DFT results

gas-phase ion-pair formation e⁻ + InMe2(NSi2H6) → InMe2⁺ + NSi2H6⁻ + e⁻
functional: r²SCAN-D4//ωB97X-D3(BJ)
remark: not checked against measurements
Eth (thermochemical, 0 K): 6.47 eV

gas-phase dissociative ionization e⁻ + BCl2(SMe) → BCl(SMe)⁺ + Cl + 2 e⁻
functional: PBE0-D3(BJ)//ωB97X-D3(BJ)
remark: not checked against measurements
Eth (thermochemical, 0 K): 11.95 eV

gas-phase reaction e + TaCl2I → TaCl2 + I⁺ + 2e
functional: B2GP-PLYP-D3(BJ)//ωB97X-D3(BJ)
remark: not checked against measurements; includes a large, rough spin-orbit shift; a ground state's spin is unsure
Eth (thermochemical, 0 K): 13.70 eV

dissociative electron attachment to gas-phase IrHF3 yielding IrF3⁻ + H
functional: ωB97M-V//ωB97X-D3(BJ)
remark: not checked against measurements; a ground state's spin is unsure
Eth (thermochemical, 0 K): -0.49 eV

gas-phase electron-impact dissociative ionization SiS + e⁻ → Si⁺ + S + 2e⁻
functional: r²SCAN-D4//ωB97X-D3(BJ)
remark: not checked against measurements
Eth (thermochemical, 0 K): 14.54 eV

gas-phase ion-pair formation e⁻ + SnCl4(NHMe2) → SnCl4⁻ + HNMe2⁺ + e⁻
functional: r²SCAN-D4//ωB97X-D3(BJ)
remark: not checked against measurements
Eth (thermochemical, 0 K): 6.22 eV

gas-phase dissociative electron attachment e⁻ + FeCpCl(CO) → FeCp(CO)⁻ + Cl
functional: ωB97M-V//ωB97X-D3(BJ)
remark: not checked against measurements; a ground state's spin is unsure; spin-contaminated
Eth (thermochemical, 0 K): 2.90 eV

gas-phase dissociative electron attachment e⁻ + ScMe → Sc + CH3⁻
functional: r²SCAN-D4//ωB97X-D3(BJ)
remark: not checked against measurements
Eth (thermochemical, 0 K): 2.59 eV